DFT results

Cr1 Mo1 O6 (P4/mmm) was studied in LAK (remark: doubtful: it includes the strain energy of another functional's geometry), where its formation energy equals -1.56 eV atom⁻¹.

Within r²SCAN, C2 Mn5 Sc1 Sn2 (I4/mmm) (remark: doubtful: it includes the strain energy of another functional's geometry) is found to have a formation energy of -0.20 eV atom⁻¹.

Within MACE-MPA-0 (machine-learned potential), Cd1 Pb2 (I4/mmm) is found to have a formation energy of 0.03 eV atom⁻¹.

rock-salt LiBr (Fm-3m) was studied in DFT-LDA, where its formation energy equals -1.82 eV atom⁻¹. In the lab, LiBr (Fm-3m) shows a formation enthalpy of -1.808 eV/atom (298 K).

Within PBE+D3(BJ), Ga4 Ge1 Se8 (C2/m) is found to have a formation energy of -0.35 eV atom⁻¹.

Al1 In1 O3 (Pm-3m) was studied in r2SCAN+rVV10, where its formation energy equals -2.16 eV atom⁻¹.

alpha-quartz SiO2 (P3221) was studied in WC, where its formation energy equals -2.80 eV atom⁻¹. As measured, SiO2 (P3221) has a formation enthalpy of -910.7 kJ/mol (low quartz (α), 298 K).

Ga2Al4SbAs5 (P3m1) was studied in GGA-PBE, where its formation energy equals -0.38 eV atom⁻¹.

Within GGA-PBEsol, SbAlNP (P3m1) is found to have a formation energy of -0.06 eV atom⁻¹.

Within GGA-PBE, Mg1 Na2 Sn1 (P6_3/mmc) is found to have a formation energy of -0.21 eV atom⁻¹.

Within PBE+rVV10L, ordered Ta0.25Nb0.75WMo (Cm) (remark: doubtful: it includes the strain energy of another functional's geometry) is found to have a formation energy of -0.05 eV atom⁻¹.

Within GGA-PBE, Ag1 Ga1 Te2 (P-42_1m) is found to have a formation energy of -0.07 eV atom⁻¹. Experimentally, Ag1 Ga1 Te2 (I-42d) has a formation enthalpy of -119.6 kJ/mol, or -0.3099 eV/atom (298 K, EMF).